Within GGA-PBEsol, AlB$_3$N$_4$ [P6$_3$mc, hexagonal] is found to have a directionally averaged lattice thermal conductivity κ$_L$ at 300 K of 73.76 W/m-K, a κ$_{lat}$ ⊥ c at 300 K of 62.45 W/m-K, a c-axis lattice thermal conductivity at 300 K of 96.36 W/m-K and a Tr(κ$_L$)/3 at 300 K with zero isotopic mass variance of 76.00 W/m-K. Within PET-OMat-S (machine-learned potential), lithium scandium sulfide (LiScS$_2$) [R$\bar{3}$m, rhombohedral] (at 4 GPa) is found to have a directionally averaged lattice thermal conductivity κ$_L$ at 300 K of 6.331 W/m-K, a κ$_{lat}$ ⊥ c at 300 K of 7.894 W/m-K, a c-axis lattice thermal conductivity at 300 K of 3.203 W/m-K and a Tr(κ$_L$)/3 at 300 K with zero isotopic mass variance of 6.374 W/m-K.